Simulation summary

r2SCAN run on Cu3Er2TlS5 (Cmcm, No. 63) finished: ΔE_f = -1.29 eV per atom
HSE06 run on MnCoS3 (P-1, No. 2) finished: high-frequency dielectric constant = 13.4, RI = 3.66, birefringence = 0.690, reflectance in the transparent region below the gap = 0.326, optical polarizability = 15.8 Å³ per formula unit